Calculated properties

Compound, Symmetry, Method, Result
SrMoW5S8, P1, DFT (r2SCAN), lattice parameter a 6.563 Å; cell length b 6.635 Å; lattice constant c 6.678 Å; crystal density 7.765 g/cc; average nearest-neighbour interatomic distance 2.451 Å; shortest Sr nearest-neighbour distance 2.851 Å
ordered Al0.25Ga0.75N, Pmm2, DFT (r2SCAN), Voigt–Reuss–Hill shear modulus 115.7 GPa; Hill-averaged Young's modulus 290.8 GPa; Voigt-Reuss-Hill Poisson ratio ν_VRH 0.257; Vickers hardness (empirical model) 17.47 GPa; polycrystalline longitudinal sound velocity 8.070 km/s